First-principles data

[optPBE-vdW] SnGe5Se5Te (space group P3m1), neutral V_Sn, 48-site supercell, all Δμ = 0 relative to the elemental phases (remark: doubtful: it includes the strain energy of another functional's geometry): ΔEf = 0.2 eV
[r²SCAN] calcium gallium iodide CaGaI3 (space group C2/m): a = 7.923 Å, cell parameter along the b axis = 13.79 Å, unit-cell parameter c = 8.014 Å, density = 3.924 g/cm³, average nearest-neighbor distance = 3.158 Å, conventional unit cell angle β = 108.4 deg
[LDA] (110) intermetallic Y3Cu2 surface (space group Cmmm), 12.7 Å thick film: work function Φ = 3.4 eV
[LDA] intermetallic Mg3YCu8 (space group Cm): electronic DOS in a window of about ±0.4 eV centered on the Fermi energy = 0.450 states/eV per atom